First-principles data

- Sc₃TaO₇ [Cm]: HSE06 theoretical band gap 5.2 eV
- PdTe3 [R-3m]: r²SCAN+rVV10 formation energy per atom -0.2 eV atom⁻¹
- Zr₃TiO₈ [P2₁/c], (100) slab: r²SCAN+rVV10 surface energy γ 1.5 J m-2
- Pr₄TmPb₃Ge [Cmc2₁]: r²SCAN mean atomic volume 31 A^3/atom
- Sr₄Ti₅Si₄O₂₂ [C2/m]: HSE06 hole density-of-states effective mass (HSE06) 7.06 m0, valence band complexity factor Nv*K* from HSE06 1.2, hole mass mh along the lowest-mass direction with the HSE06 hybrid functional 2.37 m0, min[E_VB1(k) − E_VB2(k)] for the top two valence bands near the VBM (HSE06) 0.08 eV, assured valence-band Fermi surface complexity factor Nv*K* from HSE06 1.2, assured DOS mass md* for holes from HSE06 7.06 m0
- In₄Sn₂RuSi₂O₉ [I4/mmm]: r²SCANh formation energy per atom -1.9 eV atom⁻¹
- Ni₃SiO₅ [C2/m]: r²SCAN bulk modulus K 183 GPa
- BaBAsO₅ [P3₁21], element: O, hole: whole: r²SCAN, with a whole hole first inflection point of the O K-edge with a full core hole 531.9 eV, O K-edge first-peak energy with a full core hole 532.3 eV, X-ray absorption cross section at the first maximum of the oxygen K edge in the full-core-hole approximation 0.664 Mb, O K-edge XAS energy at maximum intensity, E_max (FCH) 539.8 eV
- LaTcO₅ [P4/nmm]: r²SCAN bulk modulus K 18 GPa
- HgCd₂ZnSb₄ [Pc]: strained cells' levels (r²SCAN, without spin-orbit coupling) hole deformation potential 2.2 eV
- Ag₂Mo₃Te₆ [P-31m], gap: HSE06, wavelength: 340, period: 93, width: 28, height: 140: r²SCAN+rVV10, with independent particles film refractive index at 340 nm 3.55, extinction coefficient k of the film at 340 nm 2.46
- MgCd₃Sb₂As₆ [P1]: r²SCAN+rVV10 magnetic moment per atom 0.0 μB per atom
- ZrBeAl [P-6m2]: r²SCAN+rVV10 density 4.47 g/cc, energy above the convex hull of competing phases 25 meV/atom, cohesive energy 4.96 eV atom⁻¹, density of states at the Fermi level 0.34 per eV per atom
- Y₂Ge₂O₇ [C2/m], (111) slab: r²SCAN+rVV10 surface energy γ 1.4 J m-2
- Ge₃TeSe₂ [Pnma]: Meep, on r²SCAN+rVV10 with the gap of HSE06 wire-grid polarizer extinction ratio at 365 nm 50.9 dB, WGP transmission T (λ = 365 nm) 60 %
- BiIr2SbS2 [P21]: r²SCAN magnetic moment per atom 0.0 μB per atom
- CrO₃ [Pnma]: r²SCAN+rVV10 density 3.27 g/cc, cohesive energy 4.69 eV atom⁻¹ [lab value: CrO3 (Ama2): density 2.8 g/cm³; CrO3 (rhombic, Ama2): cohesive energy 4.4911 eV per atom (0 K)]
- PdZn₅ [P-62m]: r²SCAN bulk modulus K 118 GPa
- Cd₄SbP₃ [P2₁]: r²SCAN+rVV10 G 28 GPa, elastic modulus (E) 73 GPa
- Sc₄Hf₂Si₆O₁₉N₂ [C2/m]: r²SCAN mean atomic volume 12 A^3/atom
- InGa₃Sb₄ [I-42m]: r²SCAN with the gap of HSE06, with independent particles extinction coefficient k of the film at 365 nm 1.84, film refractive index at 365 nm 3.95
- BaCeAs₂ [R-3m]: r²SCAN+rVV10 formation energy per atom -1.5 eV atom⁻¹
- V₂CH [P-3m1], (01-12) slab: r²SCAN surface energy γ 2.3 J m-2
- W₂Se₃S [P-6m2]: r²SCAN+rVV10 bulk modulus K 54 GPa
- Au8Si3 [Ibam], (011) surface: r²SCAN surface energy γ 0.2 J m-2
- Hf₅PtBi₂ [I4/mcm]: r²SCAN+rVV10 mean atomic volume 21 A^3/atom
- AgAuO₃ [C2]: r²SCAN+rVV10 formation energy per atom -0.1 eV atom⁻¹
- Lu₂Sc₂Te₃Se₂S₂ [P-1]: r²SCANh magnetic moment per atom 0.0 μB per atom
- NaRuO2 [Fd-3m], double counting: following, bands: r2scan, kelvin: 600: r²SCAN+DMFT at 600 K relative resistivity variation (assumed scattering rate 1/τ → 0.1/τ) 4 %, electronic contribution to the thermal conductivity of the paramagnetic phase at 600 K (DMFT) 0.7 W/(m·K)
- KLuO₂ [R-3m]: HSE06 (remark: without LO-TO splitting) maximum zone-center phonon frequency (no LO-TO splitting) 501 cm^-1
- CdTe [P6₄22]: AMSET without the carriers' screening of phonons (r²SCAN's bands fitted to HSE06's, with spin-orbit coupling) relative contribution of polar optical phonons to hole scattering in the pure crystal at 600 K 96 %, ratio of the maximum p-type power factor along the best axis to the worst-axis power factor at the same carrier concentration (AMSET, 600 K) 2.5, (S²σ)_max for hole doping along the highest-PF axis (AMSET, T = 600 K) 16.8 μW/(cm K²), σ (p = 10¹⁹ cm⁻³, 600 K, AMSET) 37 S/cm, μh (p = 10¹⁹ cm⁻³, 600 K, AMSET) 23 cm² V⁻¹ s⁻¹
- TaNiGa [F-43m], (111) surface, no spin: r²SCAN (remark: may be polar) surface energy γ 2.5 J m-2